Calculated properties

dolerophanite (Cu2O5S) / PBEsol / heat of formation: -0.97 eV per atom [lab value: formation enthalpy -223.8 kcal/mol (single crystal, 298 K)]